We ran r2SCAN on CeRhAs (space group Pnma) and found that its me* along a is 4.9 m_e, its me*[001] is 14 m_e and its b-axis electron effective mass is 14 m_e.

We ran r2SCAN+rVV10 on C2H6NO4RbS2 (space group P21/c, No. 14) and found that its electron effective mass me* at 10° from the (001) normal is 0.55 m_e, its effective electron mass at 10° to the a direction is 0.58 m_e and its b-axis electron effective mass is 0.72 m_e.

We ran r2SCAN+rVV10 on Ba2 In1 Se5 Tm1 (space group Cmc21, No. 36) and found that its me* along a is 0.18 m_e, its me*[001] is 0.29 m_e and its b-axis electron effective mass is 0.52 m_e.

When Ce2 Cl3 H1 (space group C2/m, No. 12) is calculated with r2SCAN+U, the b-axis electron effective mass is 5.1 m_e and the me* along a is 6.7 m_e.

When La1 O4 Pr2 Se3 Sm1 (space group Amm2, No. 38) is calculated with r2SCAN, the me* along a is 0.12 m_e, the b-axis electron effective mass is 1.8 m_e and the me*[001] is 3.2 m_e.

We ran r2SCAN+rVV10 on C16H16Cl2N4O6 (space group P-1) and found that its effective mass of conduction electrons along a direction inclined 2° to the reciprocal lattice vector a* is 1.9 m_e, its electron effective mass me* at 13° from the (001) normal is 9.3 m_e and its electron effective mass at 11° from the b axis is 23 m_e.

When Cl1 Np1 O2 (space group P21/m, No. 11) is calculated with r2SCAN+rVV10, the b-axis electron effective mass is 2.7 m_e and the me* along a is 2.7 m_e.

We ran r2SCAN on Cd1 O8 S2 Sr1 (space group P-3, No. 147) and found that its electron effective mass in the ab plane is 0.63 m_e and its me*[001] is 0.62 m_e.

We ran r2SCAN on F1 Ga1 O1 (space group P41212, No. 92) and found that its electron effective mass in the ab plane is 0.40 m_e and its me*[001] is 0.33 m_e.

We ran r2SCAN+rVV10 on Cl2 I1 Zr1 (space group Cmcm, No. 63) and found that its b-axis electron effective mass is 0.87 m_e, its me*[001] is 2.6 m_e and its me* along a is 2.7 m_e.

We ran r2SCAN on Ba3 Cl1 H5 (space group Cmcm, No. 63) and found that its b-axis electron effective mass is 1.3 m_e, its me* along a is 1.4 m_e and its me*[001] is 1.4 m_e.

When InAlCrF6 (space group C2) is calculated with r2SCAN+U, the b-axis electron effective mass is 7.2 m_e, the electron m* at 16° relative to [101] is 12 m_e and the electron m* at 12° relative to [10−1] is 18 m_e.

We ran r2SCAN on Mg1 O3 Pt1 (space group Cmcm, No. 63) and found that its me* along a is 0.53 m_e, its b-axis electron effective mass is 1.6 m_e and its me*[001] is 10 m_e.

We ran r2SCAN+U on Cr1 Ho1 O6 Te1 (space group P-31c, No. 163) and found that its electron effective mass in the ab plane is 0.83 m_e and its me*[001] is 1.1 m_e.

When C11H8BrN3O (space group P-1, No. 2) is calculated with r2SCAN+rVV10, the b-axis electron effective mass is 2.3 m_e and the effective electron mass at 2° to the a direction is 24 m_e.

When Ca2La2MgTi3O12 (space group P1) is calculated with r2SCAN, the electron effective mass at 16° from the b axis is 0.64 m_e and the effective mass of conduction electrons along a direction inclined 16° to the reciprocal lattice vector a* is 0.84 m_e.